Computed values

DFT-r2SCAN predicts that Ta3Zr2MgC6 (space group #12) has a total magnetic moment per atom of 0.00 μB per atom.